DFT results

r2SCAN+rVV10 gives Bi2Ge2Se5 in P-3m1 a layer electron affinity of 4.77 eV, a layer thickness between outermost nuclei of 13.49 Å, a layer strain when freed of -0.2 %, a layer spacing in the crystal of 16.31 Å and a shortest contact between layers of 3.69 Å. r2SCAN+rVV10 predicts that RhTeI in C2/m has a layer electron affinity of 4.16 eV, a layer thickness between outermost nuclei of 3.15 Å, a layer spacing in the crystal of 6.22 Å and a shortest contact between layers of 3.92 Å.